Simulation summary

fluorite-type nickel disilicide, migration of the As_Si–V_Si pair, path: the lowest for long-range travel by PBEsol (remark: not checked against measurements) → lowest principal value of the elastic dipole difference, saddle point minus orientation-averaged ground state (positive = expansive) 0.5 eV, ΔP2 (ΔP1 ≤ ΔP2 ≤ ΔP3), principal values of the saddle-point elastic dipole minus the orientation-averaged ground-state dipole, positive = expansive 2.2 eV, highest principal value of the activation elastic dipole tensor (saddle point minus orientation-averaged ground state, positive for expansion) 4.7 eV
BN (boron nitride) (F-43m), migration of the Ru interstitial, path: the lowest for long-range travel, charge +1 by HSE06 (remark: a rival form or path lies close; not checked against measurements) → lowest principal value of the elastic dipole difference, saddle point minus orientation-averaged ground state (positive = expansive) -26.9 eV, ΔP2 (ΔP1 ≤ ΔP2 ≤ ΔP3), principal values of the saddle-point elastic dipole minus the orientation-averaged ground-state dipole, positive = expansive 3.3 eV, highest principal value of the activation elastic dipole tensor (saddle point minus orientation-averaged ground state, positive for expansion) 16.1 eV
sinoite (disilicon dinitride oxide), migration of the Na interstitial, path: the lowest for long-range travel along one line, charge +1 by r2SCAN (remark: not checked against measurements) → lowest principal value of the elastic dipole difference, saddle point minus orientation-averaged ground state (positive = expansive) 0.4 eV, ΔP2 (ΔP1 ≤ ΔP2 ≤ ΔP3), principal values of the saddle-point elastic dipole minus the orientation-averaged ground-state dipole, positive = expansive 0.4 eV, highest principal value of the activation elastic dipole tensor (saddle point minus orientation-averaged ground state, positive for expansion) 8.3 eV
zincblende Si0.5Ge0.5, migration of the Pt interstitial, an ordered alloy, path: the lowest for long-range travel, charge 0 by HSE06 (remark: not checked against measurements) → lowest principal value of the elastic dipole difference, saddle point minus orientation-averaged ground state (positive = expansive) -5.1 eV, ΔP2 (ΔP1 ≤ ΔP2 ≤ ΔP3), principal values of the saddle-point elastic dipole minus the orientation-averaged ground-state dipole, positive = expansive -4.2 eV, highest principal value of the activation elastic dipole tensor (saddle point minus orientation-averaged ground state, positive for expansion) 2.9 eV